Task: estimate the rVV10 result for HfS9SeSn4 [Cm].
Answer: mean electron mass 0.68 m_e

Task: estimate the r2SCAN+SOC result for In2Al2N3P [P3m1].
Answer: density of states within about 0.2 eV of the Fermi level 0.133 states/eV per atom

Task: estimate the r2SCAN meta-GGA result for the (10-10) surface of Zr6CN2 [P-31m] (19.6 Å film).
Answer: work function 3.06 eV

Q: What does HSEsol give for AlPd3Sc2(10-10) [P-3m1] (11.7 Å thick)?
A: The work function is 3.85 eV.